Formula & Symmetry & Case & Method & Remark & Result \\
\hline
wurtzite AlN with In on 33.3% of the cation sites & - & stress-free, one quasi-random Al32In16N48 cell & DFT-PBEsol & - & static k value perpendicular to the c-axis at fixed strain 9.70; clamped static relative permittivity along the c axis 11.14 \\
alpha-quartz SiO2 & P3221 & Ir on Si's site, charge +2, spin 1/2, about C2 symmetry, nucleus: O with 2 Si at 1.59 to 1.64 Å, 3.36 Å from the atom with the most spin, mean of 2 alike & PBEsol on HSE06 geometries & - & isotropic part of the ¹⁷O hyperfine tensor -0.74 MHz; axial component of the ¹⁷O hyperfine tensor, (A∥ − A_iso)/2 -1.87 MHz; electric quadrupole interaction constant eQV_zz/h of O-17 -4.92 MHz; integrated spin magnetization in the atom's Voronoi volume 0.010 electrons \\
Ru2Al3 & I4/mmm & (100) top surface, current along [010], single crystal with fully diffuse surfaces & r²SCAN + a Boltzmann size-effect model & not checked against measurements; its bulk resistivity comes from a calculation that missed its lab check & electrical resistivity as a 5 nm thin film at 295 K 15.1 uOhm cm; electrical resistivity as a 10 nm thin film at 295 K 11.0 uOhm cm; electrical resistivity as a 20 nm thin film at 295 K 8.71 uOhm cm \\
an extra Au atom in amorphous As2Se3 & - & charge 0, mean over cells' lowest sites & DFT-r2SCAN & this method missed its lab check; a learned potential made the glass; the guest binds to a flaw of the glass in some cells; charge or spin leaves the guest in some cells & distance between Au and the closest atom 2.45 Å \\